Computed values

vdW-DF-cx run on calcite-type CrBO3, P at the O position, sublattice concentration 1/24 finished: net μ_spin per cell = 23 μB, highest spin magnetic moment among all atomic sites = 2.853 μB
r²SCAN+D3(BJ) run on monoclinic Al1 N4 Sc3 [C2/m], neutral Al vacancy defect, supercell size: 32 atoms (remark: doubtful: the moment doesn't fit the electron count, so bands are partly filled on this k-mesh) finished: net μ_spin per cell = 1.608 μB, highest spin magnetic moment among all atomic sites = 0.212 μB
DFT-LDA run on rhombohedral Li2 Nb1 O6 Ta1 [R3], neutral antisite Ta on the Li sublattice (site 1 of 2), supercell size: 40 atoms (remark: doubtful) finished: net μ_spin per cell = 0.432 μB, highest spin magnetic moment among all atomic sites = 0.056 μB
GGA-PBEsol run on trigonal Ga3 N4 Y1 [P3m1], Ge at the N position (site 1 of 4), 6.25% Ge doping finished: net μ_spin per cell = 1.06 μB, highest spin magnetic moment among all atomic sites = 0.304 μB
HSE06 hybrid DFT run on rhombohedral In1 N4 Y3 [R-3m], neutral In vacancy defect, biaxially strained by +1.2% in the (0001) plane ({111} in cubic notation), cell of 32 atoms (remark: doubtful) finished: net μ_spin per cell = 3 μB
PBE+D3(BJ) run on rhombohedral Ga1 In1 Se2 [R3m], Pb at the Ga position, 14.3% Pb doping (remark: doubtful: the moment doesn't fit the electron count, so bands are partly filled on this k-mesh) finished: net μ_spin per cell = 0.549 μB, highest spin magnetic moment among all atomic sites = 0.063 μB
GGA-PBE run on monoclinic Li4 Mn3 Nb3 O16 Te2 [Cm], neutral O vacancy defect (site 2 of 12), supercell size: 28 atoms (remark: not the ground state; doubtful: the moment doesn't fit the electron count, so bands are partly filled on this k-mesh) finished: net μ_spin per cell = 14.46 μB, highest spin magnetic moment among all atomic sites = 3.979 μB
optB88-vdW run on tetragonal Cs1 H1 I1 K1 [P4mm], S at the I position, sublattice concentration 1/8 finished: net μ_spin per cell = 1 μB, highest spin magnetic moment among all atomic sites = 0.258 μB
vdW-DF-cx run on monoclinic Cd1 S3 Se1 Zn3 [Cm], Sb at the Se position, +1.6% biaxial strain in the (001) plane (indexed on the ordered cell), 1 in 4 (remark: doubtful) finished: net μ_spin per cell = 0.110 μB, highest spin magnetic moment among all atomic sites = 0.053 μB
GGA-PBE run on monoclinic Ge1 O8 Si3 [C2], Al at the Si position (site 2 of 2), sublattice concentration 1/6 finished: net μ_spin per cell = 1 μB, highest spin magnetic moment among all atomic sites = 0.156 μB
GGA-PBEsol run on nitratine (NaNO3), neutral N self-interstitial, supercell size: 30 atoms finished: net μ_spin per cell = 1 μB, highest spin magnetic moment among all atomic sites = 0.277 μB
GGA-PBEsol run on trigonal Al1 In1 N6 Y4 [P3m1], neutral N vacancy defect (site 4 of 6), supercell size: 36 atoms (remark: doubtful) finished: net μ_spin per cell = 0.402 μB, highest spin magnetic moment among all atomic sites = 0.037 μB
GGA-PBE run on cubic perovskite RbMgF3 [Pm-3m], neutral F vacancy, 35-atom cell finished: net μ_spin per cell = 1 μB, highest spin magnetic moment among all atomic sites = 0.039 μB
r²SCAN+rVV10 run on rutile NiF2 [P4_2/mnm], neutral F self-interstitial, supercell size: 24 atoms finished: net μ_spin per cell = 1 μB, highest spin magnetic moment among all atomic sites = 1.927 μB
PBE+D3(BJ) run on trigonal Hf2 S6 Zr1 [P-3m1], As at the S position (site 2 of 3), sublattice concentration 1/24 (remark: doubtful: the moment doesn't fit the electron count, so bands are partly filled on this k-mesh) finished: net μ_spin per cell = 0.641 μB, highest spin magnetic moment among all atomic sites = 0.132 μB
DFT-LDA run on trigonal Mo3 S6 Se2 W1 [P3m1], P at the Se position (next to 3 Mo), 16.7% P doping (remark: doubtful) finished: net μ_spin per cell = 0.305 μB, highest spin magnetic moment among all atomic sites = 0.040 μB